Calculated properties

Compound; Space group; Theory; Average volume per atom [Å3/atom]
MgMnSb; Pnma, No. 62; r²SCAN; 21.0
Y₂NiRh₄P₃; P-4m2, No. 115; r²SCAN; 15.7